Within r2SCAN with semicore states, a Ga atom (bonded to 5 O at 1.83 to 2.25 Å) in low-density amorphous InGaZnO₄ (4.75 g/cm³) (defect-free, melt-quenched sample 7) (remark: such values missed their lab check; a learned potential made the glass) is found to have a ⁷¹Ga quadrupole coupling constant (C_Q) of -20.3 MHz.